Q: What does r²SCAN+rVV10 give for a shorted thin-film capacitor of wurtzite-structured Al0.75Y0.25N(0001) with N-terminated TaN(111) as top and bottom electrodes (8 cation planes thick, ordered alloy with zigzag chains of the rarer cation, rock-salt TaN strained to fit the film, abrupt single-domain model, planes counted from the interface that the polarization points away from) (remark: not checked against measurements; the electrode is strained by up to 7.8%; an electrode reconstructed)?
A: The average Bader charge of the cations in cation plane 7 is 2.28 e and the average Bader charge of the cations in cation plane 8 is 2.28 e.

Q: What does r²SCAN+rVV10 give for the RhAl(110)/wz-AlN(0001)/RhAl(110) stack in short circuit (8 cation planes thick, CsCl-type RhAl strained to fit the film, abrupt single-domain model, planes counted from the interface that the polarization points away from) (remark: not checked against measurements; the electrode is strained by up to 6.4%)?
A: The average Bader charge of the cations in cation plane 7 is 2.40 e and the average Bader charge of the cations in cation plane 8 is 2.23 e.